First-principles data

tetragonal In₂ZnGeN₄ in I4̄2m by HISS → calculated band gap 2.28 eV
rhombohedral ordered Ba₀.₅Sr₀.₅Cl₂(112̄0) slab in R3̄m, 5.0 Å film by HSE06 → calculated band gap 6.11 eV